We ran DFT (PBE) on neutral antisite silver on the aluminum sublattice in AgAl (P-6m2) (36-atom cell, Al-rich) and found that its defect formation energy is -0.34 eV.

When a neutral indium monovacancy in Cu3In2AlO6 (C2/m) (36-atom cell, from the pure elements) is calculated with SevenNet-0 (machine-learned potential), the defect formation energy is 4.38 eV.

When neutral antisite aluminum on the copper sublattice in PtCuAl3 (P3m1) (30-atom cell, from the pure elements) is calculated with DFT-LDA (remark: doubtful: it includes the strain energy of another functional's geometry), the defect formation energy is 1.08 eV.

When a neutral carbon monovacancy in Si4GeC3 (P-43m) (32-atom cell, from the pure elements) is calculated with DFT (PBE) (remark: doubtful: it includes the strain energy of another functional's geometry), the defect formation energy is -0.99 eV.

When a neutral Co-on-Al antisite in TiCo4Al (F-43m) (24-atom cell, from the pure elements) is calculated with DFT (PBEsol) (remark: doubtful: the cells may be in different spin or electronic states, so their differences needn't come from the stated change), the defect formation energy is 1.26 eV.

When a neutral Ru vacancy in YRu2Si2 (I4/mmm) (25-atom cell, from the pure elements) is calculated with PET-MAD-S 1.6 (machine-learned potential), the defect formation energy is 2.54 eV.

We ran vdW-DF-cx on a neutral native nitrogen interstitial in WC-type tantalum nitride (36-atom cell, N-rich) (remark: doubtful: it includes the strain energy of another functional's geometry) and found that its defect formation energy is 3.77 eV.

We ran MACE-MPA-0 (machine-learned potential) on a neutral O interstitial in MgCd3Zn2O6 (P3m1) (36-atom cell, from the pure elements) and found that its defect formation energy is 0.85 eV.